First-principles data

Calculations on one Ne atom in amorphous phase of GeS₂ (at one cell's bottleneck, in a ring of 9 Ge and 8 S atoms, centred 2.4 Å from the nearest atom of the undisturbed glass, closest contact Ne to S 2.84 Å) with rev-vdW-DF2 on r²SCAN+rVV10 geometries (remark: not checked against measurements; a learned potential made the glass; a lower site may be missing; the top is approximate, as no saddle converged) yield a barrier to diffusion (highest point of the easiest path through the glass, relative to the lowest site) of 0.41 eV.
With LAK on r²SCAN geometries, we obtain for an O atom (bonded to 2 Ga and 1 Zn; 2.86 Å from the defect) at an O vacancy holding two H (charge 0; as two H on metals; the missing O was bonded to 1 Ga and 3 Zn; nearest metals Ga at 1.6 Å, Zn at 2.1 Å, Zn at 2.2 Å, Zn at 2.7 Å and Zn at 3.4 Å) in amorphous In-Ga-Zn-O (In:Ga:Zn = 1:3:6) (remark: such values missed their lab check; a learned potential made the glass) a quadrupole coupling C_Q of ¹⁷O of 3.99 MHz.